DFT results

Cd5S4Se (Cm, #8), +4.5% uniaxial strain along [010] by r²SCAN => V/N 26.3 A^3/atom
AuKC2 (P4/mmm, #123) by TM => V/N 22.7 A^3/atom